{"formula": "Pt2Si", "sg": "I4/mmm, No. 139", "xc": "RPBE on rescaled r2SCAN geometries", "remark": "not checked against measurements", "bulk ballistic G/A along [11-1] (T = 300 K) [×10¹⁵ S/m²]": 0.784}
{"formula": "PdSi", "sg": "Pnma, No. 62", "xc": "PBEsol + non-self-consistent spin-orbit coupling on rescaled r2SCAN geometries", "remark": "not checked against measurements", "bulk ballistic G/A along [010] (T = 300 K) [×10¹⁵ S/m²]": 0.492}
{"formula": "CTa", "sg": "Fm-3m, No. 225", "xc": "r2SCAN", "remark": "not checked against measurements", "bulk ballistic G/A along [1-21] (T = 300 K) [×10¹⁵ S/m²]": 1.11}
{"formula": "Al3Pd2", "sg": "P-3m1, No. 164", "xc": "r2SCAN", "remark": "not checked against measurements", "bulk ballistic G/A along [0001] (T = 300 K) [×10¹⁵ S/m²]": 0.435}
{"formula": "Al3Ru2", "sg": "I4/mmm, No. 139", "xc": "PBEsol on rescaled r2SCAN geometries", "remark": "not checked against measurements", "bulk ballistic G/A along [110] (T = 300 K) [×10¹⁵ S/m²]": 0.518}
{"formula": "SiTa2", "sg": "I4/mcm, No. 140", "xc": "PBEsol + non-self-consistent spin-orbit coupling on rescaled r2SCAN geometries", "remark": "not checked against measurements", "bulk ballistic G/A along [1-1-1] (T = 300 K) [×10¹⁵ S/m²]": 0.295}
{"formula": "Ni", "sg": "Fm-3m, No. 225", "xc": "RPBE on rescaled PBEsol geometries", "remark": "not checked against measurements", "bulk ballistic G/A along [10-1] (T = 300 K) [×10¹⁵ S/m²]": 1.74}
{"formula": "NTa2", "sg": "P-3m1, No. 164", "xc": "RPBE on rescaled r2SCAN geometries", "remark": "not checked against measurements", "bulk ballistic G/A along [1-210] (T = 300 K) [×10¹⁵ S/m²]": 0.679}
{"formula": "Al3Hf", "sg": "I4/mmm, No. 139", "case": "D022 structure", "xc": "PBEsol on rescaled r2SCAN geometries", "remark": "not checked against measurements", "bulk ballistic G/A along [1-10] (T = 300 K) [×10¹⁵ S/m²]": 0.462}
{"formula": "OsSi", "sg": "Pm-3m, No. 221", "xc": "PBEsol on rescaled r2SCAN geometries", "remark": "not checked against measurements", "bulk ballistic G/A along [1-21] (T = 300 K) [×10¹⁵ S/m²]": 0.477}
{"formula": "Al3Pt2", "sg": "P-3m1, No. 164", "xc": "r2SCAN", "remark": "not checked against measurements", "bulk ballistic G/A along [01-1-1] (T = 300 K) [×10¹⁵ S/m²]": 0.440}